Calculated properties

CIAs in Pmmn by rVV10 → theoretical energy band gap 2.3 eV
PtV₂Ge₄ in R3̄m by HSE → DOS within ~0.2 eV of E_F 0.282 states/eV per atom, spin polarisation of the electronic states near the Fermi level 17.44 %, maximum local spin moment 2.238 μ_B
zhangpeishanite (BaFCl), on the lattice of BaFBr by PET-OMat-S (machine-learned potential) → wavenumber of the lowest-lying optical phonon at the Brillouin zone centre (negative if imaginary) 68.91 cm^-1
ZrTi5AlSb2 in Amm2 by PET-OMAD-S (machine-learned potential) (remark: without LO-TO splitting) → highest-frequency Γ mode without LO–TO splitting 453 cm^-1